Crystal  Case  Functional  Remark  Bader charge on the reacting F atom in the transition state [e]
clean Mo(110)  reaction MoF6 → MoF4* + F* + F* at a full inhibitor layer of aniline (bound by aniline → C6H6N* + ½ H2; 2.6 per nm²), 1.54 nm² surface unit cell  r2SCAN+rVV10  the inhibitors move aside, over an unknown barrier  -0.75